Computed values

LaIrAs2 in R-3m was studied in PET-OMat-S (machine-learned potential), where its formation energy equals -0.91 eV atom⁻¹.
BaSrAgB2S6 in Cm was studied in HSE06 (remark: doubtful: it includes the strain energy of another functional's geometry), where its formation energy equals -1.06 eV atom⁻¹.
Within r2SCAN+D3(BJ), Nb2TiSe6 in C2/m is found to have a formation energy of -1.07 eV atom⁻¹.
Within r2SCAN+D3(BJ), InGaSe2 in Pmma is found to have a formation energy of -0.65 eV atom⁻¹.
Within MACE-MPA-0 (machine-learned potential), Y2CuGa in P4/mmm is found to have a formation energy of -0.44 eV atom⁻¹.
Ru4RhAl5 in P4/m was studied in r2SCAN, where its formation energy equals -0.82 eV atom⁻¹.
Rh4NiZn in C2/m was studied in LDA (remark: doubtful: it includes the strain energy of another functional's geometry), where its formation energy equals -0.04 eV atom⁻¹.
Within r2SCAN, MgSc5Se6 in C2/m is found to have a formation energy of -1.73 eV atom⁻¹.